| formula | space group | case | functional | remark | result | measured |
|---|---|---|---|---|---|---|
| SrMg₂CdH₈ | P-3m1, No. 164 | - | optB88-vdW | - | hole effective mass (harmonic mean over directions) 1.605 m_e | - |
| maricite NaMnPO4 | Pnma | -1% biaxial strain in the (100) plane | r²SCAN | not the ground state; doubtful | hole effective mass (harmonic mean over directions) 5.500 m_e | - |
| ZnSn₂O₅ | Cmcm, No. 63 | - | LAK | doubtful | hole effective mass (harmonic mean over directions) 1.255 m_e | - |
| Ba₂SnTiO₆ | P4/mmm, No. 123 | at 4 GPa | r²SCAN | doubtful | hole effective mass (harmonic mean over directions) 1.448 m_e | - |
| NaO₃Cl | P2₁/m, No. 11 | - | PBEsol+D3 | - | hole effective mass (harmonic mean over directions) 2.352 m_e; isotropic shear modulus μ (Hill approximation) 16.84 GPa; Young's modulus (Voigt–Reuss–Hill average) 43.71 GPa; ν_H 0.298; speed of sound (longitudinal, polycrystalline) 4.663 km/s | NaO3Cl (cubic, P213): shear modulus = 13.8 GPa (298 K, Hill average of single-crystal constants, ultrasonic pulse), Poisson's ratio = 0.271 (298 K, Hill average of single-crystal constants, ultrasonic pulse), longitudinal speed of sound = 4.209 km/s (298 K, Hill average of single-crystal constants, resonance) |
| t-ZrO₂ | - | +2.25% shear strain between [110] and [001] | PBE | doubtful | hole effective mass (harmonic mean over directions) 1.485 m_e | - |
| KLaSiS4 | P21/m | -1.5% uniaxial strain along [100], other dimensions held | r²SCAN | doubtful | hole effective mass (harmonic mean over directions) 0.709 m_e | - |
| AlB₇N₈ | Cm, No. 8 | at 4 GPa | PBE+D3(BJ) | doubtful | hole effective mass (harmonic mean over directions) 1.092 m_e | - |